DFT results

RPBE run on germanium dangling bond with two Si back-bonds and one Ge back-bond near the SiO₂/Si₀.₇₅Ge₀.₂₅(001) interface, Si₀.₇₅Ge₀.₂₅ relaxed, 1.4 Å into the Si0.75Ge0.25 from interface 1, total charge 0, reaction: Ge• + H2O → Ge-OH + H (remark: one path at one site in one model; the released atom ends up bonded, not free; not checked against measurements) finished: relative energy of the initial state (zero: separated neutral dangling bond and H₂O gas molecule) = 0.88 eV